Calculated properties

Task: estimate the HSE06 result for interstitial O at the Σ5 (210)[001] symmetric tilt grain boundary in diamond-cubic Si (q = 0, 1 solute atom per 0.99 nm²) (remark: not checked against measurements).
Answer: segregation energy from an interstitial site in bulk Si (negative if bound) (most stable site) -0.81 eV